Q: What does transition-state theory on HSE06-D3(BJ)//r²SCAN+rVV10 give for the reaction O-Si(nPr)(OMe)2* + H2O → O-Si(OH)(OMe)2* + C3H8 (co-reactant's ligand exchange; following O-H* + Si(nPr)(OMe)3 → O-Si(nPr)(OMe)2* + MeOH; the grafted Si is bonded to one O of the surface) on hydroxylated (101) surface of α-cristobalite SiO₂, 4.9 OH nm⁻², all single silanols (1.63 nm² cell) (remark: r2SCAN+rVV10 missed its lab check on barriers; a higher saddle may lie on the way)?
A: The log10 of the rate constant of crossing the barrier in s⁻¹ (from the adsorbed state, 300 °C) is -7.9 and the log10 of the rate constant of crossing the barrier in s⁻¹ (from the adsorbed state, 400 °C) is -4.9.

Q: What does transition-state theory on HSE06-D3(BJ)//r²SCAN+rVV10 give for the reaction Si-H* + ZrCl4 → Si-ZrCl3* + HCl (ligand exchange on a hydrogen-ended surface) on H-terminated Si(100)-(2×1) with one H per dimer atom (1.18 nm² cell) (remark: not checked against measurements; the products lie above the transition state)?
A: The log10 of the rate constant of crossing the barrier in s⁻¹ (from the adsorbed state, 300 °C) is -0.3 and the log10 of the rate constant of crossing the barrier in s⁻¹ (from the adsorbed state, 400 °C) is 1.8.

Q: What does transition-state theory on RPBE//r²SCAN+rVV10 give for the reaction SiH2CH3* → SiH(CH3)* + H* (decomposition of an adsorbed fragment; the group's H moves to a surface Ge atom that is three or more bonds from its site, and its Si atom bonds to a surface Ge atom that is two bonds from its site) at the two atoms of one dimer (Ge-SiH2CH3 and Ge-H) on otherwise clean Si(001)-2×1, with its top layer of Ge (2.36 nm² cell) (remark: r2SCAN+rVV10 missed its lab check on barriers; a state with two lone dangling bonds may have a lower, spin-polarized form; the saddle may be that of another motion)?
A: The log10 of the rate constant of crossing the barrier in s⁻¹ (400 °C) is 1.3, the log10 of the rate constant of crossing the barrier in s⁻¹ (600 °C) is 3.9, the log10 of the rate constant of crossing the barrier in s⁻¹ (800 °C) is 5.6 and the log10 of the rate constant of crossing the barrier in s⁻¹ (1000 °C) is 6.7.